rutile GeO2 (P42/mnm), Os on Ge's site, charge 0, spin 1, about D2h symmetry, nucleus: Ge with 6 O at 1.86 to 1.93 Å, 2.93 Å from the atom with the most spin, mean of 2 alike by HSE06 => e²qQ/h of ⁷³Ge -25.0 MHz, electric field gradient asymmetry parameter 0.75, spin-up minus spin-down electron count in the atom's Voronoi cell -0.002 electrons, site-projected net spin of s character (PAW sphere) -0.002 electrons, l = 1 component of the spin population in the atom's PAW sphere -0.001 electrons